DFT results

Calculations on a neutral vacant sulfur site in Lu2O2S (space group P-3m1, #164) (30-atom cell, from the pure elements) with r2SCAN+rVV10 yield an energy of formation of 5.29 eV. Calculations on a neutral Cl vacancy (site 2 of 2) in Na2AgPbCl6 (space group R3) (30-atom cell) with r2SCAN+rVV10 yield an electronic DOS in a window of about ±0.4 eV centered on the Fermi energy of 0.259 states/eV per atom. Calculations on the (010) surface of CrPt5 (space group Cmmm) (11.7 Å film) with HISS yield a magnetization M of 0.87 μ_B/atom. With PBEsol, we obtain for the Ta-Rh compound Ta5Rh (space group Cmmm, #65) a formation energy per atom of -0.20 eV per atom. With r2SCAN+rVV10, we obtain for neutral interstitial argon in molybdenum fluoride (MoF5) (space group C2/c, #15) (36-atom cell) a maximum change in position of a host atom of 2.517 Å. Calculations on the Sr-Ag-Zn-Al compound Sr2Ag4ZnAl3 (space group P-4m2, #115) with r2SCAN+SOC yield an electronic DOS in a window of about ±0.4 eV centered on the Fermi energy of 0.514 states/eV per atom. With PBEsol+SOC, we obtain for CrNi5 (space group P4/mmm) an electronic DOS in a window of about ±0.2 eV centered on the Fermi energy of 1.514 states/eV per atom, a maximum atom-resolved spin moment of 0.620 Bohr magnetons and a maximum absolute site-resolved orbital moment m_orb of 0.047 Bohr magnetons. With r2SCAN, we obtain for lead incorporated on the indium sublattice in magnesium indium vanadium oxide (MgInVO4) (space group Imma, #74) (1 in 4) an electronic DOS in a window of about ±0.4 eV centered on the Fermi energy of 0.194 states/eV per atom, a spin polarisation of the electronic states near the Fermi level of 99.95 %, a total magnetization of the cell of 6.998 Bohr magnetons and a maximum atom-resolved spin moment of 1.674 Bohr magnetons. Calculations on neutral interstitial lithium in RbCl2F (space group P4/mmm, #123) (32-atom cell, from the pure elements) with SevenNet-0+D3(BJ) (machine-learned potential) yield an energy of formation of -3.14 eV. Calculations on a (001)-oriented surface of neodymium scandium germanide (NdScGe) (space group I4/mmm, #139) (7.9 Å film) with SevenNet-0 (machine-learned potential) yield a surface energy of 0.48 J m-2. With HSE06, we obtain for neutral germanium on the platinum site in calcium platinum germanide (Ca2Pt2Ge) (space group Fdd2, #43) (30-atom cell) an electronic DOS in a window of about ±0.4 eV centered on the Fermi energy of 0.293 states/eV per atom. With r2SCAN+SOC, we obtain for a (110)-oriented surface of Nb-Mo-Al compound Nb5Mo4Al (space group P4/mmm, #123) (9.1 Å film) (remark: doubtful: it includes the strain energy of another functional's geometry) a surface energy of 2.52 J m-2. With r2SCAN+D4, we obtain for a neutral Ar interstitial in Hg2Zn2OF6 (space group Fd-3m) (44-atom cell) a calculated widest gap in the density of states around E_F of 1.268 eV and a calculated energy of the lowest unoccupied state relative to the highest occupied state of 1.268 eV. With SevenNet-0 (machine-learned potential), we obtain for bismuth indium selenide (BiInSe3) (space group Pnma, #62) a cell volume per atom of 29.8 Å³ per atom. With WC, we obtain for a (110)-oriented surface of Y-Ag-Zn compound Y3AgZn2 (space group P4/mmm, #123) (7.5 Å film) (remark: doubtful: it includes the strain energy of another functional's geometry) a surface energy of 1.36 J m-2. Calculations on the Ca-Rh-In-Sn compound Ca2Rh2In7Sn (space group Pmm2, #25) (middle pair) with r2SCAN+rVV10 (remark: doubtful: the cell, or its vacuum, may be too small for this result) yield a defect pairing energy (negative when pairing is favourable) of 0.149 eV. Calculations on a (110)-oriented surface of Cd-Sn-Bi compound CdSnBi2 (space group I-42d, #122) (4.7 Å film) with PBEsol yield a conduction band minimum below the vacuum level of 4.10 eV. Calculations on a 2D form of Pb2HgO2Cl2 (space group C2/m, #12) (2 layers) with rev-vdW-DF2 yield an energy of cleavage of 0.42 J m-2. With MACE-MPA-0 (machine-learned potential), we obtain for cobalt incorporated on the nickel sublattice in La-Sc-Ni compound LaSc2Ni (space group P4/mmm, #123) (1 in 8) a ΔE_sub of 0.27 eV. Calculations on a (100) film of CsVS3 (about 10 Å thick (on the ordered crystal's own axes)) with LDA yield a maximum atom-resolved spin moment of 0.006 Bohr magnetons. With v2-sregTM, we obtain for the Sr-Ir compound Sr2Ir (space group Fm-3m, #225) a calculated energy gap of 0.00 eV. Calculations on Bi substituting for Te (site 5 of 5) in Be3Zn3SeTe5 (space group P3m1) (1 in 15) with r2SCAN yield a lattice constant a of 4.086 Å, a c-axis length of 20.47 Å, a ⟨d⟩ from the doped site to its 4 NNs of 2.621 Å and a relative variation of the volume per atom of 0.075 %. With PET-OMat-S (machine-learned potential), we obtain for a neutral vacant cobalt site in magnesium cobalt chromium sulfide (MgCoCrS4) (space group Imma, #74) (28-atom cell, from the pure elements) an energy of formation of 2.74 eV. Calculations on the (110) surface of IrCo7Ni2 (space group C2/m) (9.8 Å film) with HISS yield a calculated energy gap of 0.00 eV.